First-principles data

Formula; Case; Functional; Remark; Result
Al segregant at the N-terminated Cu(111)/WC-type TaN(0001) coincidence interface; one solute atom per 0.66 nm², with TaN strained -0.6% and -0.6% to fit a 4:3 surface-cell match at 30° rotation; GGA-PBEsol; "the same calculation in r2SCAN missed its lab check; an idealized interface, with no sites tried inside the TaN; the fracture surfaces are metastable"; Rice-Wang embrittlement energy per solute atom, signed negative for embrittlers and positive for cohesion enhancers, solute ending up on the Cu fracture surface 0.50 eV
Ti substituting for Co at the coincidence interface of Si-terminated CoSi2(111) with Ta-terminated WC-type TaN(0001); one solute atom per 0.86 nm², with TaN strained -2.2% and -2.2% to fit a 7:12 surface-cell match at 10.9° rotation; RPBE; "the same calculation in r2SCAN missed its lab check; an idealized interface, with no sites tried inside the TaN; the conductor would break within itself first"; effect of solute on work of separation, per solute atom, Rice-Wang (positive = cohesion-enhancing, negative = embrittling), CoSi2-side fracture surface carrying the solute 0.58 eV
N at the coherently matched interface of an h-BN bilayer with Cu(111); one solute atom per 0.66 nm², with BN strained 0.7% and 0.7% to fit a 1:1 surface-cell match at 0° rotation; RPBE+D4; "the same calculation in r2SCAN missed its lab check; an idealized interface, with no sites tried inside the BN; includes a transfer of charge that parted faces wouldn't have"; effect of solute on work of separation, per solute atom, Rice-Wang (positive = cohesion-enhancing, negative = embrittling), BN-side fracture surface carrying the solute 3.33 eV
F solute at the (11-22)[1-100] symmetrical tilt grain boundary in hcp Ru; one impurity atom per 0.95 nm²; r2SCAN meta-GGA; "only its sign was checked against measurements; the host has moments that may be an artifact"; "solute-induced change in the work of separation per solute atom in the Rice-Wang model, lowest-energy site on either fracture surface (negative = embrittling) -4.62 eV; ΔW_sep per unit area with the solute on its preferred fracture surface, at the most stable site -0.78 J/m^2"